La₂ScRhZn₂ in I4/mmm, No. 139 by WC -> density of states within about 0.4 eV of the Fermi level 0.890 states/eV per atom
NaIn₃P₂Te₂ in P4̄m2, No. 115, -1% (001) biaxial strain by HISS -> calculated band gap 1.51 eV
Ag₂CdSnSe₄ in Pm, No. 6 by r2SCAN -> density 5.600 g/cm³, mean distance to the nearest neighbour 2.572 Å, lattice constant a 7.064 Å, lattice constant b 4.227 Å, lattice constant c 7.574 Å, β of the conventional cell 90.41 °; vs experimental value: Ag2CdSnSe4 (orthorhombic, Cmc21): density 5.821 g/cm³ (X-ray density)
Ca₃PCl₃ perovskite by PBEsol -> formation energy -2.06 eV/atom
In₃GaAsPSb₂ in Cm, No. 8 by PBEsol (remark: without LO-TO splitting) -> highest zone-center phonon frequency 328 cm-1
H2InCl5 in P1 by rVV10 (remark: without LO-TO splitting) -> highest zone-center phonon frequency 2600 cm-1
SnPtS₂Te₂ in P3m1, No. 156 by rVV10 (remark: doubtful: it relaxed to a cell whose proportions differ from the given one's by over 8%) -> elastic constant C33 39.40 GPa, elastic constant C44 10.92 GPa, Poisson's ratio (Hill average) 0.363
Sr2MnTeO6 in Fm-3m by HSE12s (remark: not the ground state) -> net magnetic moment 0.50 μB/atom
1:2 ordered perovskite Ba₃CaTa₂O₉ by HSE06 -> volume 14.7 Å³/atom
CsRb₂InBr₃Cl in Pm, No. 6, +1.6% (001) biaxial strain by SevenNet-l3i5 (machine-learned potential) -> energy relative to the unstrained cell 0.667 meV/atom, mean in-plane stress, positive in tension 0.154 GPa
LiAgSe in F4̄3m, No. 216 by LDA -> volume 18.4 Å³/atom
Sr₂SnO₂SeS in Cm, No. 8, -1% (100) biaxial strain by PET-OMAD-S (machine-learned potential) -> volume 20.1 Å³/atom